DFT results

crystal, space group, case, theory, remark, energy of formation [eV]
Cd₄ZnS₄Te, No. 8, "V_S⁰ (site 4 of 4), 30-atom cell, from the pure elements", LDA, doubtful: it includes the strain energy of another functional's geometry, 3.53
Ti₃Ir₂Ge₃, No. 189, "Ti_Ir⁰, 24-atom cell, from the pure elements", HSE06, doubtful: it includes the strain energy of another functional's geometry, 2.08
La₄InGe, No. 11, "V_La⁰ (next to 2 Ge and 1 In), 24-atom cell, from the pure elements", r2SCAN, -, 0.68
Mo₃Rh₅, No. 38, "V_Rh⁰ (site 3 of 3), 32-atom cell, Rh-rich", HSE06, doubtful: it includes the strain energy of another functional's geometry, 3.50
Ti₃Pt₂NiSi₃, No. 156, "V_Pt⁰ (site 2 of 2), 36-atom cell, from the pure elements", PBEsol, -, 3.11
Ga₇PAs₆, No. 8, "V_Ga⁰ (site 6 of 7), 42-atom cell, from the pure elements", PET-OMat-S (machine-learned potential), -, 2.84
Mg3Cd2Zn2O7, Cm, "neutral Zn vacancy (site 1 of 2), 42-atom cell, from the pure elements", BLYP, doubtful: it includes the strain energy of another functional's geometry, 5.76
Ge3Si11C2, P1, "neutral Si vacancy (site 9 of 11), 32-atom cell, from the pure elements", SevenNet-0 (machine-learned potential), -, 0.73
GaAl₅As₄Sb₂, No. 3, "V_As⁰ (site 1 of 3), 24-atom cell, from the pure elements", r2SCAN, -, 4.09
SrPt₂GaGe, No. 129, "Gaᵢ⁰, 30-atom cell, from the pure elements", optB88-vdW, doubtful: it includes the strain energy of another functional's geometry, 2.27
LaNi₃GaB, No. 162, "Ni_B⁰, 36-atom cell, from the pure elements", PBEsol, -, 1.95
Hf₃TaNb₃C₇, No. 8, "V_C⁰ (site 5 of 7), 42-atom cell, from the pure elements", HSE06, doubtful: it includes the strain energy of another functional's geometry, 0.48